DFT (LDA) gives TaIrCo4 (F-43m) (+1.5% biaxial strain in the (001) plane, other dimensions held) a density of states within about 0.2 eV of the Fermi energy of 1.785 states/eV per atom, a spin polarization near E$_{F}$ of -50.70 % and a maximum spin magnetic moment on a single atom of 1.004 μB.

DFT (LDA) gives Ag$_{5}$Cu$_{3}$ (P2/m, monoclinic) (+0.8% isotropic strain within the (001) plane) a density of states within about 0.2 eV of the Fermi energy of 0.312 states/eV per atom.

DFT-r2SCAN predicts that AgAuIn$_{8}$ (C222, orthorhombic) (remark: doubtful) has a density of states within about 0.2 eV of the Fermi energy of 0.377 states/eV per atom.

DFT-PBEsol predicts that Sn$_{6}$CuTeSe (P$\bar{6}$, hexagonal) has a density of states within about 0.2 eV of the Fermi energy of 0.458 states/eV per atom.

v2-sregTM predicts that CoPt$_{3}$Ni$_{2}$Si$_{3}$ (Imm2, orthorhombic) (+1.5% [001] uniaxial strain) has a density of states within about 0.2 eV of the Fermi energy of 0.680 states/eV per atom.

DFT (LDA) predicts that Sc$_{4}$CoCu$_{3}$ (P4/mmm, tetragonal) has a density of states within about 0.2 eV of the Fermi energy of 0.800 states/eV per atom, a shear modulus (VRH average) of 43.61 GPa, a Hill Young's modulus E$_{H}$ of 116.2 GPa, an elastic stiffness c11 of 162.5 GPa, an elastic stiffness c12 of 92.79 GPa and an elastic stiffness c13 of 92.18 GPa.

MS-PBEl gives V$_{6}$SnSi (Pm$\bar{3}$, cubic) (remark: doubtful: the cells may be in different spin or electronic states, so their differences needn't come from the stated change) a density of states within about 0.2 eV of the Fermi energy of 1.501 states/eV per atom.

DFT-PBEsol gives Fe$_{5}$Co$_{2}$Pt (R3m, rhombohedral) (+3% isotropic strain within the (0001) plane) a density of states within about 0.2 eV of the Fermi energy of 0.954 states/eV per atom, a spin polarization near E$_{F}$ of -66.15 %, a maximum spin magnetic moment on a single atom of 2.776 μB, an elastic strain energy of 27.19 meV atom⁻¹ and a mean biaxial stress (tension positive) of 11.69 GPa.

DFT-r2SCAN gives Y6NiGe2 (P-62m) (-2% biaxial strain in the (10-10) plane) a density of states within about 0.2 eV of the Fermi energy of 1.306 states/eV per atom, an elastic strain energy of 4.828 meV atom⁻¹ and a mean biaxial stress (tension positive) of -1.573 GPa.

PBEsol+SOC predicts that CeAuOS (Cmme, orthorhombic) (remark: doubtful: the run may have ended in a false, metastable or unconverged electronic or spin state) has a density of states within about 0.2 eV of the Fermi energy of 1.690 states/eV per atom, a maximum spin magnetic moment on a single atom of 0.675 μB and a maximum absolute m$_{orb}$ over all atomic sites of 0.702 μB.

DFT-HSE06 gives Ta$_{5}$VPtSb (Pmm2, orthorhombic) a density of states within about 0.2 eV of the Fermi energy of 0.631 states/eV per atom, a spin polarization near E$_{F}$ of 9.82 % and a maximum spin magnetic moment on a single atom of 1.701 μB.

DFT-PBEsol predicts that Mg$_{2}$Ir$_{2}$Ga$_{3}$ (C2/m, monoclinic) (-2.4% isotropic strain within the (001) plane) has a density of states within about 0.2 eV of the Fermi energy of 0.341 states/eV per atom and a mean biaxial stress (tension positive) of -3.647 GPa.

LDA+SOC predicts that silicon ditelluride (I4/mcm, tetragonal) (remark: doubtful) has a density of states within about 0.2 eV of the Fermi energy of 0.434 states/eV per atom.

DFT-PBEsol gives Zr6N (P-31m) (-0.5% uniaxial strain along [11-20]) a density of states within about 0.2 eV of the Fermi energy of 0.913 states/eV per atom, an elastic strain energy of 0.253 meV atom⁻¹ and a uniaxial stress (tension positive) of -0.721 GPa.

DFT-HSE06 predicts that Zr2TiSe3Te3 (P3m1) has a density of states within about 0.2 eV of the Fermi energy of 0.155 states/eV per atom.

HSE12 gives TiTaIrNi$_{5}$ (Pmm2, orthorhombic) (-1.5% (010) biaxial strain, out-of-plane dimension fixed) (remark: doubtful) a density of states within about 0.2 eV of the Fermi energy of 0.179 states/eV per atom.

SOGGA gives La$_{3}$Cd$_{4}$ (Immm, orthorhombic) (remark: doubtful) a density of states within about 0.2 eV of the Fermi energy of 1.013 states/eV per atom.

DFT (LDA) predicts that Pt2SnSi (P21/m) (on the lattice of Pt2GaSi) has a density of states within about 0.2 eV of the Fermi energy of 0.282 states/eV per atom.

DFT-HSE06 predicts that Cr$_{2}$WCo$_{5}$ (Cmmm, orthorhombic) (remark: doubtful: the cell isn't fully relaxed) has a density of states within about 0.2 eV of the Fermi energy of 0.270 states/eV per atom, a spin polarization near E$_{F}$ of -9.57 % and a maximum spin magnetic moment on a single atom of 3.022 μB.

r²SCAN+rVV10 gives Nb$_{5}$Ru (P4/mmm, tetragonal) (+2% isotropic strain within the (001) plane) a density of states within about 0.2 eV of the Fermi energy of 0.750 states/eV per atom.

DFT-r2SCAN gives In$_{2}$NSb (R3m, rhombohedral) ([0001], [11$\bar{2}$0] shear strain component = +1.5%) a density of states within about 0.2 eV of the Fermi energy of 0.277 states/eV per atom, an average Fermi velocity of 5.117 10⁵ m/s, an elastic strain energy of 0.252 meV atom⁻¹ and a shearing stress of 0.214 GPa.

SG4 gives YRu$_{2}$Cd$_{3}$ (P6/mmm, hexagonal) (at 15 gigapascals) a density of states within about 0.2 eV of the Fermi energy of 0.867 states/eV per atom.

r²SCAN+SOC predicts that SmSF (P4/nmm, tetragonal) (at 4 gigapascals) has a density of states within about 0.2 eV of the Fermi energy of 0.856 states/eV per atom, a maximum spin magnetic moment on a single atom of 4.937 μB and a maximum absolute m$_{orb}$ over all atomic sites of 0.472 μB.

DFT (LDA) predicts that Y$_{4}$PSb$_{3}$ (Cmmm, orthorhombic) has a density of states within about 0.2 eV of the Fermi energy of 0.150 states/eV per atom.

DFT-HSE06 gives Al$_{2}$GeO (I$\bar{4}$2d, tetragonal) a density of states within about 0.2 eV of the Fermi energy of 0.031 states/eV per atom.

DFT-HSE06 predicts that TiTaIrRu$_{5}$ (Pmm2, orthorhombic) has a density of states within about 0.2 eV of the Fermi energy of 0.840 states/eV per atom.

DFT-r2SCAN gives CeIrGa$_{3}$ (I4mm, tetragonal) a density of states within about 0.2 eV of the Fermi energy of 0.967 states/eV per atom.

DFT-PBEsol gives Cu2NiSn (P4/nmm) (on the lattice of Ag2NiSn) a density of states within about 0.2 eV of the Fermi energy of 0.550 states/eV per atom.

WC predicts that RuSiO$_{4}$ (Cmmm, orthorhombic) has a density of states within about 0.2 eV of the Fermi energy of 0.392 states/eV per atom.

r²SCAN+D3(BJ)-ATM+SOC gives PtCu$_{5}$Al$_{4}$ (P3m1, trigonal) (-3.6% isotropic strain within the (0001) plane) (remark: doubtful) a density of states within about 0.2 eV of the Fermi energy of 0.297 states/eV per atom.

DFT-PBEsol gives Nb$_{3}$W$_{4}$Mo (P4/mmm, tetragonal) (-2% [110] uniaxial strain) a density of states within about 0.2 eV of the Fermi energy of 0.480 states/eV per atom, an elastic strain energy of 5.644 meV atom⁻¹ and a uniaxial stress (tension positive) of -5.429 GPa.

GFN1-xTB (tight binding) gives AgCu$_{2}$I$_{4}$ (P$\bar{4}$2m, tetragonal) (-1% isotropic strain within the (110) plane) a density of states within about 0.2 eV of the Fermi energy of 1.151 states/eV per atom, an elastic strain energy of 0.684 meV atom⁻¹ and a mean biaxial stress (tension positive) of -0.413 GPa.